## delafossite CuInO2 in R-3m
evGW@r²SCAN results
theoretical width of the largest electronic gap close to EF: 2.159 eV
theoretical electronic gap between occupied and empty levels: 2.159 eV

## triclinic W2S3Se in No. 1
HSE06+D3(BJ) results
theoretical width of the largest electronic gap close to EF: 1.298 eV
theoretical electronic gap between occupied and empty levels: 1.298 eV